First-principles data

A two-dimensional structure of SiS2 [#137] (1 layer) was studied in PBE+D3(BJ), where its hole eff. mass (directional harmonic avg.) equals 0.616 m0.

Within GGA-PBEsol, a neutral Nb vacancy (VNb) in Mo2NbCN2 [#187] (24-atom cell) is found to have a N(E) within ~0.4 eV of E_F of 0.304 states/eV per atom.

Within GGA-PBE, TiHfSr2O6 [#87] (remark: doubtful) is found to have a CBM effective mass of 0.80 m0.

The (11-20) face of BiLiO3 [#167] (5.4 Å film) was studied in GGA-PBE, where its ionization potential equals 7.16 eV.